Computed values

Crystal & Symmetry & Method & Total magnetic moment per atom [Bohr magnetons per atom] \\
\hline
LuTcZnZr & P4mm & r2SCAN+rVV10 & 0.00 \\
InKO6Se2 & P-3 & DFT-r2SCAN & 0.00 \\
Cl3Ge & R-3 & r2SCAN+D4 & 0.00 \\
Cs2Pt3Te4 & Fmmm & r2SCAN+rVV10 & 0.00 \\
TiOF2 (titanium oxyfluoride) & C2 & DFT-r2SCAN & 0.00 \\
NaSiPS & I212121 & DFT-r2SCAN & 0.00 \\
lautite (AsCuS) & - & DFT-HSE06 & 0.00 \\
AlSe (aluminum monoselenide) & Pnnm & DFT-r2SCAN & 0.00 \\
Ar2Hg & P-3m1 & r2SCAN+rVV10 & 0.00 \\
KMg2In4 & Cmmm & DFT-PBE & 0.00 \\
ThNI (thorium nitride iodide) & R-3m & r2SCAN+rVV10 & 0.00 \\
Cl2Hf2N & P-3m1 & r2SCAN+rVV10 & 0.00 \\
AcCBr & C2/m & r2SCAN+rVV10 & 0.00 \\
In2O (indium suboxide) & P-3m1 & DFT-HSE06 & 0.00 \\
CsGaSeBr2 & P-1 & DFT-r2SCAN & 0.00 \\
F6K2LiTl & I4/m & DFT-r2SCAN & 0.00 \\